DFT results

Formula, Space group, System, Theory, Remark, Result
Bi2STeI2, -, "Br substituting for I (site 2 of 2) in a sheet, 1 in 12", MGGAC, doubtful, valence band maximum below the vacuum level 6.7 eV
Sc₆YSe₇S, Pmm2, far pair, AM05, -, density of states within about 0.4 eV of the Fermi energy 0.451 states/eV per atom
Sn₃ZrSe₈, P2/m, "In_Sn center (site 1 of 2), 1 in 9", HSE06+D3(BJ), -, density of states within about 0.4 eV of the Fermi energy 0.367 states/eV per atom
Ge₄SSe₃, Pm, "Seᵢ (q = 0) center, 32-atom cell, from the pure elements", LDA, -, formation energy 1.7 eV
Hf2VTe6, P-1, "Cr substituting for V, 1 in 4", r²SCAN+rVV10, doubtful: it includes the strain energy of another functional's geometry, substitutional energy -2.2 eV
Cu₂Hf, P6/mmm, -, HSE06, -, density of states within about 0.2 eV of the Fermi energy 0.335 states/eV per atom; mean carrier speed at the Fermi energy 5.693 10⁵ m/s
MoTa₂, I4/mmm, -, rMS-RPBEl, doubtful: it includes the strain energy of another functional's geometry, E_form -0.1 eV/atom
NiCo₂, I4₁/amd, "(001) slab, 5.2 Å film", PBEsol+DMFT, -, largest local d moment surviving at long times in the paramagnet 1.593 Bohr magnetons; largest instantaneous d-electron local moment 1.859 Bohr magnetons
SnAu₅Y₆, Cmmm, -, r2SCAN, -, E_form -0.9 eV/atom
AgPt₉Y₂, P4/mmm, "Pt_Y (q = 0) center, 24-atom cell, from the pure elements", BEEF-vdW, doubtful: it includes the strain energy of another functional's geometry, formation energy 3.9 eV
Na4OI2, I4/mmm, "(100) surface, 11.6 Å film", r²SCAN+D4, -, valence band maximum below the vacuum level 4.5 eV
Ga₃PdSr₂, P6̄m2, -, HSE06, -, density of states within about 0.4 eV of the Fermi energy 0.456 states/eV per atom